Computed values

the Ag(La) alloy at 900 K was studied in r2SCAN, where its grain boundary segregation free energy equals -0.902 eV, its E_seg at the most stable site equals -1.13 eV and its volume change per dissolved impurity atom equals 19.2 Å3.
Within r2SCAN, the Cu(Ba) alloy at 700 K is found to have a grain boundary segregation free energy of -2.25 eV, an E_seg at the most stable site of -2.83 eV and a volume change per dissolved impurity atom of 25.4 Å3.
the Cu(K) alloy at 500 K was studied in r2SCAN, where its grain boundary segregation free energy equals -1.82 eV, its E_seg at the most stable site equals -1.99 eV and its volume change per dissolved impurity atom equals 16.7 Å3.
Within r2SCAN, the Cu(V) alloy at 600 K is found to have a grain boundary segregation free energy of -0.330 eV, an E_seg at the most stable site of -0.405 eV and a volume change per dissolved impurity atom of 3.91 Å3.